At the r²SCAN+rVV10 level, RuO4 on fluorinated α-Al2O3(0001) with 15.3 bridging F/nm² (undissociated, 0.73 molecules/nm²) shows a shortest nonbonded distance from adsorbate Ru to surface F of 3.56 Å and a largest change in Ru-O bond length on adsorption of 0.001 Å.